First-principles data

At the DFT-PBEsol level, ordered Mo₂CSi₀.₅Ge₀.₅ [P6̄m2] shows an elastic constant C33 of 352.0 GPa, an elastic constant C44 of 116.9 GPa, a Poisson's ratio (Hill average) of 0.327, a longitudinal speed of sound in a polycrystal of 6.582 km/s, a transverse speed of sound in a polycrystal of 3.335 km/s and an elastic Debye temperature of 475.7 K.
Experiment gives Ge2S3 (amorphous) a Poisson's ratio of 0.244 (glass). According to DFT (LDA), Ge₂S₃ [R3̄] (remark: doubtful: it relaxed to a cell whose proportions differ from the given one's by over 8%) has an elastic constant C33 of 66.45 GPa, an elastic constant C44 of 35.53 GPa and a Poisson's ratio (Hill average) of 0.329.